Computed values

At the DD-r2SCANH level, Mg2CdZnSe4 [Cm] (-1.6% biaxial strain in the (001) plane) shows a calculated band gap of 3.24 eV.